With PBEsol, we obtain for Ga$_{5}$AlPN$_{5}$ (Cm) a mean interatomic distance between nitrogen and its 4 nearest neighbouring atoms of 1.974 Å and a mean interatomic distance between phosphorus and its 4 nearest neighbouring atoms of 2.214 Å.

Calculations on Ga$_{3}$NAs$_{2}$ (Cm) with PBE yield a mean interatomic distance between nitrogen and its 4 nearest neighbouring atoms of 2.099 Å.